r²SCAN+rVV10 predicts that C9H8N2S (P43) has a valence-band hole effective mass within the ab plane of 16 m₀ and a c-axis hole mass mh,c of 3.6 m₀. r²SCAN predicts that Al3FeLa (Pm-3m) has a ⟨μ_spin(Fe)⟩ including induced moments of 0.73 μ_B. r²SCAN+rVV10 gives C12H10CdCl2N6S2 (P2/c) a principal component of the electric field gradient at the cadmium site of -15.8 ×10²¹ V/m², an electric field gradient asymmetry η at the cadmium nucleus of 0.01, a principal component of the electric field gradient at the sulfur site of 20.1 ×10²¹ V/m², an electric field gradient asymmetry η at the sulfur nucleus of 0.16, an abs(CQ) for S of 33.7 MHz and a highest nuclear quadrupole resonance frequency of sulfur of 16.9 MHz. r²SCAN predicts that Ga16Ir7Sc6 (Fm-3m) has a C_abs/V of a small sphere in water (400–700 nm) of 19 μm²/μm³ and a C_abs/V of a small sphere in water (700–1350 nm) of 5.6 μm²/μm³. r²SCAN gives PdGe12Si16P3 (P1) a μ_0M_s of 0.014 T and a Fermi-level spin polarization of -4 %. r²SCAN+rVV10 gives C12H18Br4 (Cc) a calculated energy band gap of 4.40 eV. r²SCAN gives ZrVPt6 (P4/mmm) a plasma frequency of 3.23 eV, a r.m.s. Fermi speed of 3.66 ×10⁵ m/s, a ρλ of 19.3 ×10⁻¹⁶ Ω m², a min. plasma freq. of 3.15 eV, a Drude plasma energy (maximum over directions) of 3.27 eV and a resistivity scaling figure of merit ρλ for the best axis of 19.0 ×10⁻¹⁶ Ω m². r²SCAN predicts that Ir5Ti3 (Cmmm) has an E_f of -0.89 eV per atom. r²SCAN+rVV10 gives C15H13NO5 (P1) a distance between the nearest hydrogen and oxygen atoms of 0.97 Å, a distance between the nearest carbon and hydrogen atoms of 1.08 Å, a distance between the nearest carbon and oxygen atoms of 1.21 Å, a distance between the nearest oxygen and nitrogen atoms of 1.22 Å and a NN C–C separation of 1.38 Å. r²SCAN+U predicts that Ca2CoF6 (P21/c) has a principal component of the electric field gradient at the calcium site of 2.70 ×10²¹ V/m², an electric field gradient asymmetry η at the calcium nucleus of 0.64, an abs(CQ) for Ca of 2.66 MHz, a highest nuclear quadrupole resonance frequency of calcium of 0.546 MHz, a principal component of the electric field gradient at the cobalt site of 10.3 ×10²¹ V/m² and an electric field gradient asymmetry η at the cobalt nucleus of 0.67. r²SCAN+rVV10 gives Rb2InSbI6 (R3) an abs(CQ) for Sb of 2.26 MHz and a highest nuclear quadrupole resonance frequency of antimony of 0.679 MHz. r²SCAN gives As2NaO7Yb (C2) a 5d orbital population per Yb atom (occupied states) of 1.2, a centre of gravity of the occupied Yb 5d states with respect to the top of the valence band of -3.23 eV, a 4f orbital population per Yb atom (occupied states) of 13, a centre of gravity of the occupied Yb 4f states with respect to the top of the valence band of -1.25 eV, a 4s orbital population per As atom (occupied states) of 0.5 and a centre of gravity of the occupied As 4s states with respect to the top of the valence band of -8.78 eV. r²SCAN predicts that Sc4Pd2ZnAl (R-3m) has a plasma frequency of 4.41 eV, a r.m.s. Fermi speed of 4.80 ×10⁵ m/s, a ρλ of 12.5 ×10⁻¹⁶ Ω m², a min. plasma freq. of 4.25 eV, a Drude plasma energy (maximum over directions) of 4.49 eV and a resistivity scaling figure of merit ρλ for the best axis of 12.2 ×10⁻¹⁶ Ω m². r²SCAN gives AlPd8Sb2 (C2/m) a CIE L* of 81, a CIE a* of -1, a CIE 1976 b* coordinate of 7 and a C* (CIELAB color) of 7. r²SCAN+rVV10 gives Ba5P2O2 (Ima2) a K0 of 45 GPa. r²SCAN predicts that B4CaFe4 (P42/n) has a DOS at EF of 0.15 per eV per atom. r²SCAN gives Ag2GeHgO4 (Fmm2) a 4p orbital population per Ge atom (occupied states) of 1.0, a barycentre of the filled part of the Ge 4p band referenced to the Fermi energy of -4.75 eV, a 2p orbital population per O atom (occupied states) of 5.1 and a barycentre of the filled part of the O 2p band referenced to the Fermi energy of -3.34 eV. r²SCAN gives Fe4NbW (P-3m1) a volume of 13.3 Å^3/atom. r²SCAN predicts that Al2NSc6 (Fm-3m) has an E_f of -0.75 eV per atom. r²SCAN gives HRuSc (Pmma) a ⟨ε2^inter⟩ (800–2500 nm) of 18. r²SCAN gives MgSr8 (I4/mmm) a DOS at EF of 1.10 per eV per atom. r²SCAN shifted to the HSE06 gap predicts that CrPRu (Pnma) has a refractive index in the long-wavelength limit of 5.39, an ε∞ of 29.0, an index of refraction n for 589 nm light of 4.84, an optical anisotropy Δn in the long-wavelength limit of 0.669, a birefringence at 589 nm of 0.569 and a photon energy at which the direct absorption coefficient reaches 1 μm⁻¹ of 0.51 eV. r²SCAN gives CaLa2Sr (R3m) a μ_0M_s of 0.016 T and a Fermi-level spin polarization of 37 %. r²SCAN predicts that Sc3ZnIn2 (P4/mmm) has a plasma frequency of 2.87 eV, a r.m.s. Fermi speed of 3.87 ×10⁵ m/s, a ρλ of 27.9 ×10⁻¹⁶ Ω m², a min. plasma freq. of 1.48 eV, a Drude plasma energy (maximum over directions) of 3.35 eV and a resistivity scaling figure of merit ρλ for the best axis of 20.9 ×10⁻¹⁶ Ω m².